DFT results

r2SCAN run on orthorhombic MgZn5Ga2 (space group Immm) finished: Im ε_inter at ħω = 0.5 eV = 89, Im ε_inter at ħω = 0.75 eV = 59, Im ε_inter at ħω = 1 eV = 47, Im ε_inter at ħω = 1.25 eV = 42, Im ε_inter at ħω = 1.5 eV = 42, Im ε_inter at ħω = 2 eV = 30
r2SCAN run on tetragonal Hf4RhAl (space group I422) finished: Im ε_inter at ħω = 0.5 eV = 100, Im ε_inter at ħω = 0.75 eV = 87, Im ε_inter at ħω = 1 eV = 65, Im ε_inter at ħω = 1.25 eV = 47, Im ε_inter at ħω = 1.5 eV = 29, Im ε_inter at ħω = 2 eV = 16
r2SCAN run on FeCoAl2 (space group I4/mmm) finished: Im ε_inter at ħω = 0.5 eV = 14, Im ε_inter at ħω = 0.75 eV = 19, Im ε_inter at ħω = 1 eV = 23, Im ε_inter at ħω = 1.25 eV = 32, Im ε_inter at ħω = 1.5 eV = 26, Im ε_inter at ħω = 2 eV = 20
r2SCAN run on hexagonal MoOs3 (space group P6_3/mmc) finished: Im ε_inter at ħω = 3 eV = 43, Im ε_inter at ħω = 5 eV = 18
r2SCAN run on tetragonal La2Ir4ZnSb3 (space group P-4m2) finished: Im ε_inter at ħω = 3 eV = 12, Im ε_inter at ħω = 5 eV = 8.9
r2SCAN run on triclinic Sc3MgZr4 (space group P-1) finished: Im ε_inter at ħω = 3 eV = 13, Im ε_inter at ħω = 5 eV = 6.3
r2SCAN run on cubic Mo6GaAl (space group Pm-3) finished: Im ε_inter at ħω = 0.5 eV = 53, Im ε_inter at ħω = 0.75 eV = 70, Im ε_inter at ħω = 1 eV = 53, Im ε_inter at ħω = 1.25 eV = 50, Im ε_inter at ħω = 1.5 eV = 39, Im ε_inter at ħω = 2 eV = 31
r2SCAN run on orthorhombic La3Ru (space group Cmcm) finished: Im ε_inter at ħω = 3 eV = 15, Im ε_inter at ħω = 5 eV = 4.8
r2SCAN+rVV10 run on triclinic AuIBr (space group P-1) finished: Im ε_inter at ħω = 0.5 eV = 12, Im ε_inter at ħω = 0.75 eV = 14, Im ε_inter at ħω = 1 eV = 4.6, Im ε_inter at ħω = 1.25 eV = 0.33, Im ε_inter at ħω = 1.5 eV = 1.4, Im ε_inter at ħω = 2 eV = 3.4
r2SCAN run on monoclinic Pt2Ag4Au5 (space group C2/m) finished: Im ε_inter at ħω = 0.5 eV = 98, Im ε_inter at ħω = 0.75 eV = 45, Im ε_inter at ħω = 1 eV = 24, Im ε_inter at ħω = 1.25 eV = 19, Im ε_inter at ħω = 1.5 eV = 17, Im ε_inter at ħω = 2 eV = 12
r2SCAN run on tetragonal CaCoBN (space group P4/nmm) finished: Im ε_inter at ħω = 0.5 eV = 51, Im ε_inter at ħω = 0.75 eV = 23, Im ε_inter at ħω = 1 eV = 10, Im ε_inter at ħω = 1.25 eV = 7.9, Im ε_inter at ħω = 1.5 eV = 7.9, Im ε_inter at ħω = 2 eV = 9.2
r2SCAN run on monoclinic Ca2Ni3Ga2 (space group C2/m) finished: Im ε_inter at ħω = 0.5 eV = 54, Im ε_inter at ħω = 0.75 eV = 29, Im ε_inter at ħω = 1 eV = 21, Im ε_inter at ħω = 1.25 eV = 19, Im ε_inter at ħω = 1.5 eV = 17, Im ε_inter at ħω = 2 eV = 12